Simulation summary

## Zn₆CdSnSe₈ (#111)
hybrid DFT (HSE06) results
heat of formation: -0.71 eV atom⁻¹

## LaSc2In3Te6 (Cm)
r2SCAN+SOC results
heat of formation: -1.05 eV atom⁻¹

## GaNi₅As (#123)
BEEF-vdW results
heat of formation: -0.28 eV atom⁻¹

## CuK₄TlO₂S (#123)
DFT (LDA) results
heat of formation: -1.04 eV atom⁻¹

## B₂NP (#115)
WC results
heat of formation: -0.38 eV atom⁻¹

## NiRh₂ScB (#123)
MS0 results
heat of formation: -0.70 eV atom⁻¹

## Sn₃P₄ (#215)
DFT (PBEsol) results
heat of formation: 0.05 eV atom⁻¹

## Sn₂Al₃PtY₃ (#189)
MACE-MPA-0 (machine-learned potential) results
heat of formation: -0.80 eV atom⁻¹

## MoBaF₆ (#166)
WC results
heat of formation: -3.11 eV atom⁻¹

## ordered CdSe₀.₄Te₀.₆ (#119)
DFT (PBEsol) results
heat of formation: -0.44 eV atom⁻¹

## Ga₃CuSb₂Te₂ (#115)
hybrid DFT (HSE06) results
heat of formation: -0.33 eV atom⁻¹

## HfTiAl2 (P4/mmm)
r2SCAN-L results
heat of formation: -0.40 eV atom⁻¹

## TlIrTiMg (#216)
PET-OMAD-S (machine-learned potential) results
heat of formation: -0.15 eV atom⁻¹

## Al6MoWCo4 (I4/mmm)
DFT (r2SCAN) results
heat of formation: -0.36 eV atom⁻¹

## InLu₂Se (#166)
DFT (r2SCAN) results
heat of formation: -1.14 eV atom⁻¹

## wakefieldite (yttrium orthovanadate)
hybrid DFT (HSE06) results
remark: doubtful: it includes the strain energy of another functional's geometry
heat of formation: -3.17 eV atom⁻¹